NbZrHf2S8 (space group #6) by DFT-LDA -> density of states within about 0.4 eV of the Fermi energy 0.324 states/eV per atom
Ga2Fe2S5 (space group #164) by DFT-LDA (remark: not the ground state) -> net magnetization 0.79 μ_B/atom
Mo3VGe5Si3 (space group #6), neutral Si vacancy defect (Va_Si) (next to 3 Ge, 4 Mo, 2 Si and 1 V), 24-atom host supercell, chemical potentials taken from the elemental phases by r²SCAN -> E_form 3.56 eV
ThSi2-type yttrium disilicide (space group #141) by HISS -> calculated band gap 0.00 eV [expt.: YSi2 (phase not stated): band gap = 0 eV (metallic, no gap)]
Hf6FeIn2 (space group P-62m), Pb substituting for In, 1 in 6 by r²SCAN-L -> density of states within about 0.4 eV of the Fermi energy 0.992 states/eV per atom
SnRuSc2 (space group #123), (110) face, 9.1 Å slab by HSE -> calculated band gap 0.00 eV
BiIn2Ni2 (space group #156), neutral Ni antisite on the Bi site (NiBi), simulation box of 30 atoms by AM05 -> density of states within about 0.4 eV of the Fermi energy 0.511 states/eV per atom
TlRb2Cl5 (space group #107) by r²SCAN -> V/N 34.2 Å^3/atom